With r2SCAN meta-GGA, we obtain for TaW3 [R-3m] an average Bader charge of Ta of 0.68 e and an average Bader charge of W of -0.23 e.
Calculations on tetragonal Ti4NbCo5 intermetallic [#123] with r2SCAN meta-GGA yield an average Bader charge of Ti of 1.32 e, an average Bader charge of Nb of 0.78 e and an average Bader charge of Co of -1.22 e.
With r2SCAN meta-GGA, we obtain for Ca2Ir2ZnAl3 [Cm] an average Bader charge of Ca of 1.39 e, an average Bader charge of Ir of -3.48 e, an average Bader charge of Zn of -0.09 e and an average Bader charge of Al of 1.42 e.
Calculations on orthorhombic TaVO5 (tantalum vanadium oxide) [#62] with r2SCAN meta-GGA yield an average Bader charge of Ta of 3.11 e, an average Bader charge of V of 2.33 e and an average Bader charge of O of -1.09 e.
With r2SCAN+rVV10, we obtain for Y3Sb2As [P-3m1] an average Bader charge of Y of 1.76 e, an average Bader charge of Sb of -1.71 e and an average Bader charge of As of -1.86 e.
Calculations on orthorhombic Sc3Zr4Ti intermetallic [#25] with r2SCAN meta-GGA yield an average Bader charge of Sc of 0.91 e, an average Bader charge of Zr of -0.46 e and an average Bader charge of Ti of -0.90 e.
Calculations on rhombohedral Rb3K3MgCl8 (rubidium potassium magnesium chloride) [#166] with r2SCAN+rVV10 yield an average Bader charge of Rb of 0.85 e, an average Bader charge of K of 0.86 e, an average Bader charge of Mg of 1.75 e and an average Bader charge of Cl of -0.86 e.
With r2SCAN meta-GGA, we obtain for PdSnAs2 [C2/m] an average Bader charge of Pd of -0.46 e, an average Bader charge of Sn of 0.71 e and an average Bader charge of As of -0.13 e.
Calculations on orthorhombic Ca3Pd3Ge (calcium palladium germanide) [#63] with r2SCAN meta-GGA yield an average Bader charge of Ca of 1.36 e, an average Bader charge of Pd of -1.20 e and an average Bader charge of Ge of -0.48 e.
With r2SCAN meta-GGA, we obtain for orthorhombic CdZnS2 (cadmium zinc sulfide) [#26] an average Bader charge of Cd of 0.94 e, an average Bader charge of Zn of 0.97 e and an average Bader charge of S of -0.96 e.
With r2SCAN meta-GGA, we obtain for orthorhombic TlCeF5 (thallium cerium fluoride) [#71] an average Bader charge of Tl of 0.93 e, an average Bader charge of Ce of 2.64 e and an average Bader charge of F of -0.71 e.
Calculations on tetragonal La2MgNi4Ga3 intermetallic [#115] with r2SCAN meta-GGA yield an average Bader charge of La of 1.47 e, an average Bader charge of Mg of 1.45 e, an average Bader charge of Ni of -0.87 e and an average Bader charge of Ga of -0.31 e.
Calculations on HoAl3C3 [P63/mmc] with r2SCAN meta-GGA yield an average Bader charge of Ho of 1.76 e, an average Bader charge of Al of 2.34 e and an average Bader charge of C of -2.93 e.
Calculations on tetragonal Ti3Se2 (titanium selenide) [#139] with r2SCAN+rVV10 yield an average Bader charge of Ti of 0.79 e and an average Bader charge of Se of -1.19 e.
With r2SCAN meta-GGA, we obtain for Sr2Mg3 [Cmce] an average Bader charge of Sr of 1.20 e and an average Bader charge of Mg of -0.80 e.
Calculations on tetragonal TaNi15Sb4 (tantalum nickel antimonide) [#123] with r2SCAN meta-GGA yield an average Bader charge of Ta of 1.36 e, an average Bader charge of Ni of -0.16 e and an average Bader charge of Sb of 0.27 e.
With r2SCAN meta-GGA, we obtain for monoclinic Sc3MgN (scandium magnesium nitride) [#6] an average Bader charge of Sc of 0.96 e and an average Bader charge of Mg of -0.68 e.
Calculations on tetragonal Sr2CuRuO6 (strontium copper ruthenium oxide) [#87] with r2SCAN+U yield an average Bader charge of Sr of 1.64 e, an average Bader charge of Cu of 1.27 e, an average Bader charge of Ru of 2.21 e and an average Bader charge of O of -1.13 e.
With r2SCAN meta-GGA, we obtain for tetragonal CrPd6Ag intermetallic [#123] an average Bader charge of Cr of 1.06 e, an average Bader charge of Pd of -0.20 e and an average Bader charge of Ag of 0.14 e.
With r2SCAN+U, we obtain for FeNbO4 [Pna21] an average Bader charge of Fe of 1.97 e, an average Bader charge of Nb of 2.88 e and an average Bader charge of O of -1.21 e.
Calculations on tetragonal In3SeTe2 [#139] with r2SCAN+rVV10 yield an average Bader charge of In of 0.74 e, an average Bader charge of Te of -0.65 e and an average Bader charge of Se of -0.92 e.
Calculations on monoclinic dipotassium hexabromoplatinate [#12] with r2SCAN+rVV10 yield an average Bader charge of K of 0.87 e, an average Bader charge of Pt of 0.66 e and an average Bader charge of Br of -0.40 e.
Calculations on monoclinic Sc8IrAg2 intermetallic [#12] with r2SCAN meta-GGA yield an average Bader charge of Sc of 1.26 e, an average Bader charge of Ir of -4.04 e and an average Bader charge of Ag of -3.03 e.
With r2SCAN meta-GGA, we obtain for orthorhombic Ti3RuO8 (titanium ruthenium oxide) [#71] an average Bader charge of Ti of 2.38 e, an average Bader charge of Ru of 1.93 e and an average Bader charge of O of -1.13 e.